Calculated properties

compound, space group, case, functional, remark, result
V_O near the SiO2/Al0.25Ga0.75N interface on the polar faces of Al0.25Ga0.75N, -, "1.8 Å into a-SiO2 from interface 2, N-face Al0.25Ga0.75N(000-1)/a-SiO2, site bonded to 1 Ga and 1 Si", HSE06, one site in one model; the defect moves or rebonds away from this site; not converged with the cell's size; this method missed its lab check; includes rebonding, "offset ΔQ of the potential energy minima in the configuration coordinate diagram, +2/0 18.0 amu^½ Å"
tin at the coincidence-lattice interface of rhodium (111) with the nitrogen-terminated (111) face of TiN, -, "preferred site, area per solute 1.00 nm², surface cell ratio 16:13, relative rotation 13.9°, residual TiN strain -0.4% / -0.4%", r2SCAN, "an idealized interface, with no sites tried inside the TiN", minimum Sn-Rh distance from the solute 2.70 Å; net Bader charge of the Sn solute 0.94 e; Voronoi atomic volume of segregated Sn 14.4 Å³
extra Au atom in organosilicate glass (SiCOH) with one methyl group to each Si, -, "net charge +1, mean of per-cell minimum-energy sites", r2SCAN, this method missed its lab check; the glass is a bond-switching model, minimum interatomic distance to Au 1.97 Å
one Ar atom on free-standing monolayer 1H-WS2 with a vacancy of one W and three of its S neighbours (cut from the upper face), -, -, HSE06-D3(BJ) on r2SCAN+rVV10 geometries, "r2SCAN+rVV10 missed its lab check on the few such cases measured; the defect has reconstructed, with an atom moved to another site; partly strain, at r2SCAN+rVV10's lattice constant", permeation transition-state energy relative to the gas phase 4.08 eV; Eb for crossing the sheet from the upper-side physisorption well 4.28 eV; maximum energy along the penetration path relative to the in-pore well 4.27 eV
a bilayer of H-WSeTe (Se-W-Te from the bottom) in AbA CaC stacking, -, "sites lettered from the bottom, anions in capitals", LDA, not checked against measurements, valence band maximum with respect to the top-surface vacuum level -4.266 eV; CBM energy referenced to the top-surface vacuum level -3.447 eV
amorphous Al2O3 between TaN(001) electrodes with 4.8 more O per nm², -, added Ta atom (bonded to 6 O at 1.86 to 2.35 Å and 1 N at 2.17 Å; 2.4 Å into the amorphous Al2O3 from the electrode's outer plane) at Ta on Al's site (2.4 Å into the amorphous Al2O3 from the electrode's outer plane) in a stack, r2SCAN ΔSCF, "atoms' shifts narrowly missed their lab check; one small model of the interface; the stack has a lower, rebuilt form; a final state screened by an electron from the metal, up to 1 eV under the poorly screened one", "ΔBE (Ta 4f, Fermi-referenced solid minus vacuum-referenced TaF5 gas) -9.78 eV; Ta 4f binding energy shift with respect to the average peak position within the electrode without the defect 1.95 eV"
"layered hexagonal Al0.67Sc0.33N alloyed with Zn and Si (2.08% and 2.08% of the cation sublattice, respectively), flat layers imposed", -, "zero external stress, random alloy modelled by one Al30Sc16SiZnN48 SQS", r2SCAN, not checked against measurements, relative energy with respect to the wurtzite phase 91.1 meV per formula unit
individual aluminum atom adsorbed on the (111) surface of copper under an equibiaxial compressive strain of 1.5%, -, -, RPBE, not checked against measurements, "surface migration energy by the hopping mechanism, easiest direction 0.043 eV"
"thermal atomic layer deposition of Ir on Ir(211) using Ir(CH2CHCH2)(CO)3, O2 and H2, pulsed in that order", -, "doses: 10 Pa for 2 s then 100 Pa for 10 s then 100 Pa for 10 s, with 5 s purges", a mean-field microkinetic model on RPBE//rev-vdW-DF2 (worse than guessing on published processes), "this model missed its lab check; every site acts as a step edge in the model; the precursor already loosens a ligand as it lands; the model has no sink for the precursor's carbon, so any that stays limits growth; etching; that may be false, as this functional puts deposition too far uphill; etching may be this functional's error", net Ir GPC at 300 °C -4600 atoms/nm²; net Ir GPC at 400 °C -23000 atoms/nm²
amorphous In-Zn oxide (In:Zn = 1:5), -, "In atom (with a share of the trapped electrons; neighbours O at 2.13, 2.22, 2.29 and 2.34 Å; nearest metal Zn at 2.55 Å; 1.93 Å from the defect) at an O vacancy with one H 4.0 Å away (charge -1; as H on metal; the missing O was bonded to 4 Zn; the metals nearest to the vacant site are In at 1.9 Å, Zn at 2.0 Å, Zn at 2.0 Å, Zn at 2.0 Å and In at 3.2 Å)", HSE06 on r2SCAN geometries, "such values missed their lab check, which had only other elements; a learned potential made the glass; it may ionize in a larger cell; metals trap two of the electrons, and in HSE06 such forms are almost never as stable as charge +1", ¹¹⁵In NMR quadrupolar coupling parameter C_Q -401 MHz; asymmetry parameter of the nuclear quadrupole interaction 0.47
"thermal ALD of RuAl on Al-terminated RuAl(100) from Ru(EtCp)2, then Al(CH3)2Cl, then H2", -, "doses: 10 Pa for 2 s then 100 Pa for 10 s then 100 Pa for 10 s, with 5 s purges", a mean-field microkinetic model on rev-vdW-DF2 (worse than guessing on published processes), "this model missed its lab check; depends on steps whose barriers are unknown; the model has no sink for the precursor's carbon, so any that stays limits growth; no growth of RuAl, with solid C favoured; that may be false, as this functional puts deposition too far uphill; not yet steady", net Al GPC at 300 °C 0.013 atoms/nm²
Y atom dissolved interstitially in amorphous La2O3, -, Fermi level in the centre of the gap, r2SCAN, not checked against measurements; a learned potential made the glass, most stable charge state 3 e
first intermediate in the aqueous cleavage of the Sc-O bond of ScF2(H2O)-OSc(OH)2(H2O) (a cluster model of Sc2O3) by H2O2 (keeping its O-O bond), -, "3 further explicit waters, etchant at 1 mol/L, a path on which the metal first binds the new group; at this point: with the bond whole and a new group other than water on the metal", ωB97M-V/SMD//B3LYP-D4, -, WBI of the Sc–O bond to the leaving group 0.48; IAO-derived charge of the scandium center 1.40 e; leaving O atom charge (IAO) -0.82 e
α-Al2O3, -, "Cl-on-O substitution neighboring a Mg-on-Al substitution, charge 0, atom: Mg with 5 O at 1.87 to 2.21 Å and 1 Cl at 2.29 Å, part of the defect", HSE06 ΔSCF on r2SCAN geometries, "such values missed their lab check, which had only other elements; the frozen core may make Mg's shifts 10 to 20% too large", Mg 2p XPS chemical shift vs. Mg on the Al site (q = -1) 0.76 eV
initially clean monoclinic ZrO2(-111) with 6.8 HBr per nm² adsorbed, -, "reaction HBr(g) → HBr(surface, split or whole), 1.33 nm² slab cell", HSE06//r2SCAN+rVV10, "not checked against measurements; a rebuilt layer, which a real surface needn't reach", average ΔE of reaction over the coverage range from 5.3 per nm² to the present coverage -0.15 eV
SiBr2I2(ads) on the mixed Mo–Si termination of tetragonal MoSi2(110), -, -, detailed balance with unit sticking on RPBE//rev-vdW-DF2, the same calculation in rev-vdW-DF2 missed its lab check on binding energies, log10 of the desorption rate constant in s⁻¹ at 200 °C 4.1; log10 of the desorption rate constant in s⁻¹ at 300 °C 6.4; log10 of the desorption rate constant in s⁻¹ at 400 °C 8.0
tetragonal OSn, -, "H interstitial defect neighboring a H interstitial defect, charge 0, C4v symmetry, local vibrational mode: the highest of 3, mainly a stretch of H-H", r2SCAN, -, E_kin(atom)/E_kin(mode) for the other of the two H atoms in the defect 0.53; proportion of the vibrational mode's kinetic energy carried by one atom of the defect's hydrogen pair 0.47; angle between the c axis and the displacement of the other of the two H atoms in the defect 1 degrees
non-crystalline LaAlO3, -, "reaction Al-O + H2O → Al-OH + H-O of one molecule with one Al-O bond, attack on Al with 4 O ligands, at one bond of length 1.71 Å selected for a low TS, leaving O attached to 1 Al and 2 La at 128° and 130° relative to the bond", r2SCAN+rVV10, a learned potential made the glass; other bonds change too; includes a lasting rearrangement of the glass, ΔE_ZPE (free gas + empty glass → pre-reactive complex) 0.13 eV
zinc-blende Si0.5Ge0.5, -, "Nb-on-Si substitution, an ordered alloy, charge -1, spin 1, about Td symmetry, nucleus: Si with 4 Ge at 2.40 Å, 6.79 Å from the atom with the most spin, mean of 12 alike, the lower in isotropic coupling's size of 2 such", HSE06, the isotropic part lacks core polarization, ²⁹Si Fermi contact term -0.59 MHz; ²⁹Si dipolar hyperfine coupling T (A∥ = a_iso + 2T) -0.04 MHz
Ruddlesden-Popper Ca5Sn4O13, -, "stress-free, space group Cmc21, the ideal Ruddlesden-Popper cell's axes a ≤ b", LDA, this method missed its lab check, lattice parameter a 3.932 Å; lattice parameter b 3.932 Å; c-axis lattice constant 34.997 Å; Vf.u. 270.41 Å³
B-Nb2O5, C2/c, Ba on Nb's site, HSE06, the host's gap is unsure, transition level (-/3-) above Ev 2.25 eV; transition level (-/3-) below Ec 1.83 eV
rock-salt AlN co-doped with 4.17 at.% Sr and 4.17 at.% Ti (cation basis), -, "zero external stress, random alloy modelled by one Al44Sr2Ti2N48 SQS", HSE06 on r2SCAN+rVV10 geometries, this method missed its lab check, calculated band gap (counting any defect levels) 2.81 eV
first transition state in the aqueous cleavage of the Si-O bond of Si(OH)3-OH by H3PO4, -, "6 further explicit waters, etchant at 1 mol/L, associative path; at this point: Si-O forms", ωB97M-V/SMD//B3LYP-D4, -, WBI of the Si–O bond to the leaving group 0.68; IAO-derived charge of the silicon center 1.89 e; leaving O atom charge (IAO) -0.88 e; Wiberg index of the developing Si···O bond 0.26
surface reaction Si3H8* → SiH3SiHSiH3* + H* on silicon-terminated Mo3Si(110) precovered with 3.7 N(CH3)2/nm², -, slab cell with a surface area of 1.35 nm², rev-vdW-DF2, "the layer rearranges into a higher form than its reference, and a lower one may exist; the search may have missed a lower arrangement of the layer", transition-state Si–H bond length for the bond being broken 2.21 Å; magnitude of the imaginary frequency at the transition state in the rigid-slab approximation 339 cm^-1; net QTAIM charge on the adsorbate in the transition state -1.01 e; zero-point energy correction to the forward activation energy -0.09 eV